Formula; Symmetry; Functional; Density [g/cm³]; Mean distance to the nearest neighbour [Å]; Lattice constant a [Å]; Lattice constant c [Å]; Mean distance from the Ta site to its 4 nearest neighbours [Å]
LaTaO4; I41/amd; HSE; 6.431; 1.946; 7.592; 6.877; 1.845